DFT-r2SCAN gives tetragonal ZrTiV2Si2 (space group P4mm) a density of 5.342 g/cm3, an average distance from each atom to its closest neighbor of 2.578 Å, a cell length a of 3.606 Å, a length of lattice vector c of 7.105 Å and a ⟨d_NN⟩ (V site, 8-fold coordination) of 2.543 Å.